## OH-terminated α-cristobalite SiO<sub>2</sub>(101) with 4.9 OH nm⁻² as single silanols, reaction O-ZnCl* + H2O → O-Zn(OH)* + HCl (co-reactant's ligand exchange; following O-H* + ZnCl2 → O-ZnCl* + HCl; the grafted Zn is bonded to one O and one OH of the surface), calculated in a cell of 1.63 square nanometers
r2SCAN+rVV10 results
remark: this method missed its lab check on barriers
activation barrier (from the adsorbed state): 1.46 eV
transition-state energy (relative to the separated reactants): 0.40 eV
reverse barrier (from the adsorbed products): 0.05 eV
overall barrier (largest rise from any state to a later one, desorption included): 1.88 eV